Simulation summary

According to r2SCAN, the (112̄0) BaAgP surface (P6₃/mmc) (4.4 Å film) has an IP of 3.2 eV.

According to r2SCAN, Ba₂SrMg (P4mm) has a DOS near EF (about ±0.2 eV) of 1.292 states/eV per atom and an avg. Fermi velocity vF of 2.678 10⁵ m/s.

At the MS0 level, In substituting for Ga in MgGa2SiN4 (I-42m) (1 in 10) (remark: doubtful: it includes the strain energy of another functional's geometry) shows a ΔE_sub of 1.5 eV.

According to vdW-DF-cx, the (001) NbCoSi surface (P4/nmm) (6.2 Å film) has a work function of 3.7 eV.

According to r2SCAN, neutral antisite molybdenum on the tantalum sublattice (Mo_Ta) (site 2 of 2) in Ta₄Mo₃ (R3̄m) (28-atom cell) (remark: doubtful: the result may have an error that comes from the set-up or the analysis) has an avg. 1NN radial relaxation around the defect (+ outward, − inward) of -0.011 Å.

According to LDA, In₂Ga₂SeS₃ (Fmm2) has a computed bandgap of 0.0 eV.

At the BLYP level, the (110) surface of Sc3Au2Cu (P4/mmm) (11.7 Å film) shows a work function of 2.8 eV.

According to r2SCAN, the (112̄0) BaPdP surface (P6₃/mmc) (10.4 Å film) has a mean distance to the closest neighbouring atom of 2.657 Å, a film thickness measured between the outermost atomic centers of 8.698 Å and a minimum interatomic distance of 2.311 Å.

According to r2SCAN, the (010) SrVO₃ surface (P2₁/m) (7.9 Å film) has a surface energy σ of 0.7 J m⁻².

At the WC level, the (110) Pb₄SnS₅ surface (I4/m) (6.6 Å film) shows an IP of 4.1 eV.

At the HSE03 level, a rhenium atom occupying a germanium lattice site (Re_Ge) in stannite-type Cu₂ZnGeSe₄ (1 in 4) shows a computed max. energy gap near EF of 0.384 eV, a computed energy gap between occupied and unoccupied states of 0.384 eV, a net μ_spin per cell of 1 μ_B and a largest on-site spin moment of 0.586 μ_B. As measured, undoped Cu2ZnGeSe4 (phase not stated) has a band gap of 1.63 eV (direct).

According to PBEsol, neutral interstitial aluminum (Alᵢ) in La₂AlSi (Amm2) (48-atom cell) has a DOS near EF (about ±0.4 eV) of 0.824 states/eV per atom.

According to vdW-DF2, neutral antisite antimony on the tellurium sublattice (Sb_Te) in Sb₄Te₂S (R3̄m) (28-atom cell) has a computed energy gap between occupied and unoccupied states of 0.000 eV.

At the r2SCAN+SOC level, AgCu3Al3 (R3m) shows a DOS near EF (about ±0.2 eV) of 0.286 states/eV per atom.

At the MACE-MPA-0 (machine-learned potential) level, B substituting for N in Zr2InN (P63/mmc) (1 in 8) shows a ΔE_sub of 2.2 eV.

According to r2SCAN+rVV10, the (112̄0) LaNiCu₂ surface (R3m) (8.2 Å film) has a work function of 3.5 eV.

According to PET-MAD-S 1.6 (machine-learned potential), In substituting for Mg in MgAlB4 (P6/mmm) (1 in 4) has a ΔE_sub of 2.8 eV.

At the PBEsol level, the (101) Nb₄GaSb₂ surface (I4/mcm) (6.7 Å film) shows a surface energy σ of 1.9 J m⁻².

According to r2SCAN+SOC, a neutral Nb vacancy in NbSiSe (P4/nmm) (48-atom cell) has a DOS near EF (about ±0.4 eV) of 0.353 states/eV per atom.

At the WC level, the (110) Mg₄ZrZn₅ surface (P4/mmm) (9.1 Å film) (remark: doubtful: it includes the strain energy of another functional's geometry) shows a surface energy σ of 1.1 J m⁻².

At the r2SCAN level, the (001) SnF₃ surface (Fm3̄m) (4.3 Å film) shows an IP of 8.4 eV.

According to r2SCAN, the (001) surface of InGaTe3 (P21/c) (5.5 Å film) has an IP of 5.7 eV.

According to PBEsol+SOC, the (010) MgPb₃S₃Se surface (Cm) (10.2 Å film) has an EA of 4.3 eV.

At the r2SCAN level, neutral copper at an interstitial site (Cuᵢ) in TlAlI₄ (P2₁/c) (24-atom cell, from the pure elements) shows a formation energy E_f of 2.2 eV.

According to r2SCAN, a titanium atom occupying a tantalum lattice site (Ti_Ta) in TaMn₂Ga (P4/mmm) (1 in 8) (remark: doubtful) has a DOS near EF (about ±0.4 eV) of 0.621 states/eV per atom, a spin polarisation near the Fermi level of -8.43 %, a net μ_spin per cell of 26 μ_B and a largest on-site spin moment of 2.324 μ_B.

At the rev-vdW-DF2 level, ZrHf2Se3S3 (Cm) shows a bulk elastic modulus of 35 GPa.

According to PBEsol, a neutral vacant palladium site (Va_Pd) in Rh₃Pd (I4/mmm) (32-atom cell) has a DOS near EF (about ±0.4 eV) of 1.476 states/eV per atom.

At the r2SCAN+rVV10 level, a neutral vacant cesium site (Va_Cs) in Cs₂PbF₆ (P3̄m1) (27-atom cell, from the pure elements) shows a formation energy E_f of 8.4 eV.

According to r2SCAN, a platinum atom occupying an iridium lattice site (Pt_Ir) in Ca₂IrNiO₆ (C2/m) (1 in 4) has an a of 9.411 Å, a b lattice parameter of 5.390 Å, a lattice constant c of 5.468 Å, a mean distance between the dopant and its 6 nearest neighbours of 1.994 Å and an atomic volume change ΔΩ/Ω0 of -0.007 %.

At the r2SCAN level, Ga₃N₂P (C2) shows a minimum interatomic distance of 1.966 Å.

According to MACE-MPA-0 (machine-learned potential), Rb2MgZnAu2Te4 (C222) has a Hill-averaged shear modulus GH of 5.04 GPa, a modulus of elasticity (Hill average) of 13.66 GPa, a highest Γ-point phonon frequency of the simulation cell of 231.4 cm-1, a ΔE_mix vs. Cmme RbMgAuTe₂ and Cmme RbZnAuTe₂ of -2.340 meV per atom, a Poisson's ratio (Hill) of 0.355 and a longitudinal wave velocity of the polycrystalline aggregate of 2.030 km s⁻¹.

At the r2SCAN level, a lutetium atom occupying an yttrium lattice site (Lu_Y) (next to 3 P and 3 Te) in Y₈P₃Te₄Se (R3̄m) (1 in 16) shows an a of 8.266 Å, a lattice constant c of 21.11 Å, a mean distance between the dopant and its 6 nearest neighbours of 2.938 Å and an atomic volume change ΔΩ/Ω0 of -0.449 %.